Within r2SCAN, orthorhombic AsCuPtS₂ (Cmc2₁) is found to have a quadrupole coupling size (As) of 124 MHz and a highest NQR line (As) of 62.1 MHz.